Computed values

crystal, space group, method, remark, enthalpy of formation [eV per atom], experimental value
orthorhombic GeMoSi3V, Amm2, DFT (PBEsol), -, -0.45, -
B2 InRh, -, SevenNet-l3i5 (machine-learned potential), -, -0.45, -
W2TeO9, P4/mmm, MS2, doubtful: it includes the strain energy of another functional's geometry, -1.73, -
hexagonal BaLu2Ti, P-6m2, DFT (PBE), doubtful: it includes the strain energy of another functional's geometry, 0.36, -
orthorhombic cesium selenide (Cs2Se), Fdd2, DFT (PBE), doubtful: it includes the strain energy of another functional's geometry, -0.99, -
TiNb2N3, I4/mmm, DFT (PBEsol), -, -1.46, -
SnSi3O8, P3m1, DFT (PBE), -, -2.34, -
tetragonal dicalcium ruthenate (Ca2RuO4), I4/mmm, DFT (PBE), -, -2.10, -
orthorhombic lanthanum scandate, Pnma, DFT-LDA, -, -3.87, -
tetragonal Ba2HfO6Pb, P4/mmm, DFT (PBEsol), -, -2.62, -
hexagonal calcium orthogermanate (Ca2GeO4), P63mc, DFT (PBEsol), -, -2.34, -
MoFeNi2, Pmmm, DFT (PBEsol), -, 0.00, -
SnO, Cmce, rev-vdW-DF2, -, -1.33, SnO (P4/nmm): formation enthalpy -280.7 kJ/mol (298 K)
hexagonal ordered Ta0.5Nb0.5N, P-6m2, DFT (PBEsol), doubtful: it includes the strain energy of another functional's geometry, -1.31, -
defect chalcopyrite zinc indium selenide, -, r2SCAN meta-GGA, -, -0.75, -
rhombohedral BePbSSe, R3m, DFT (PBEsol), -, -0.45, -